{"compound": "Al2LuBO6", "space_group": "R32", "method": "PBE", "remark": "doubtful: it includes the strain energy of another functional's geometry", "ΔH_f [eV/atom]": -2.56}
{"compound": "KRbCo2O3", "space_group": "R-3m", "system": "on the lattice of KRbSn2O3", "method": "vdW-DF-C09", "N(E) within ~0.2 eV of E_F [states/eV per atom]": 0.526, "spin polarization P close to the Fermi level [%]": -23.68, "largest atomic spin magnetic moment [Bohr magnetons]": 1.204}
{"compound": "ZnTiO3 (zinc metatitanate)", "space_group": "R-3", "system": "constrained to the CdTiO3 lattice", "method": "PBEsol", "lowest zone-center optical phonon frequency (negative if imaginary) [cm⁻¹]": -35.20, "⟨ε_∞⟩": 5.725, "n_∞ (orientational average)": 2.393, "birefringence Δn (n_e − n_o)": -0.289}
{"compound": "ordered Sn0.25Ge0.75Se0.25Te0.75", "space_group": "Cm", "system": "biaxial ε_∥ = -2%, (001) plane", "method": "SevenNet-0 (machine-learned potential)", "E_strained − E_unstrained [meV/atom]": 5.223, "mean biaxial stress (tension positive) [GPa]": -1.477}
{"compound": "Ti2WTa4C7", "space_group": "Cm", "method": "PET-OMAD-S (machine-learned potential)", "ΔH_f [eV/atom]": -0.69}
{"compound": "Tl2Te5", "space_group": "I4/m", "method": "PBEsol", "remark": "without LO-TO splitting", "top zone-centre optical mode [cm⁻¹]": 151}
{"compound": "ZnSnN2", "space_group": "Pca21", "method": "PBE", "ΔH_f [eV/atom]": 0.14}
{"compound": "NbP", "space_group": "P63/mmc", "system": "started as wurtzite", "method": "PBE", "ΔH_f [eV/atom]": -0.60}
{"compound": "YAl2N3", "space_group": "Cmc21", "system": "+2% uniaxial strain along [010], other dimensions held", "method": "SevenNet-0+D3(BJ) (machine-learned potential)", "E_strained − E_unstrained [meV/atom]": 3.703, "axial stress under uniaxial loading (tensile positive) [GPa]": 4.757}
{"compound": "WGeSi", "space_group": "Cm", "method": "SevenNet-0 (machine-learned potential)", "ΔH_f [eV/atom]": -0.21}
{"compound": "Hf2ZrTiO8", "space_group": "Pmm2", "system": "at 3 GPa", "method": "r2SCAN", "remark": "doubtful", "effective mass of electrons [mₑ]": 3.32}
{"compound": "MoO2", "system": "sheet, +4% biaxial strain in its plane", "method": "PBEsol", "theoretical VBM–CBM gap [eV]": 0.19}